With optB88-vdW//rev-vdW-DF2, we obtain for HCO(ads) → CH(ads) + O(ads) on the Mo(110) surface (remark: the same calculation in rev-vdW-DF2 missed its lab check) a transition-state energy relative to the adsorbed reactant of 0.27 eV.
With rev-vdW-DF2, we obtain for CH₃CH₂CH₂CH₃* decomposition to CH₃CH₂CH₂CH₂* + H* on the Si termination of C49-TiSi₂(021) in the a < c < b cell setting (remark: this method missed its lab check) a transition-state energy relative to the adsorbed reactant of 1.57 eV and a transition-state energy referenced to the vapor-phase reactant of 1.22 eV.
With RPBE//rev-vdW-DF2, we obtain for SiH₂N(C(CH₃)(NCH₃))(CH₃)* → SiHN(C(CH₃)(NCH₃))(CH₃)* + H* on the Co/Si-terminated CoSi(100) surface a transition-state energy relative to the adsorbed reactant of 0.43 eV.
Calculations on the reaction Ir(EtCp)(cod)* → Ir(cyclo[C(CHCH3)CHCHCHCH])(cod)* + H* on Ir(111) (cod: 1,5-cyclooctadiene) with RPBE//rev-vdW-DF2 (remark: the reactant is unbound in this method, so this means little) yield a transition-state energy relative to the adsorbed reactant of 1.11 eV.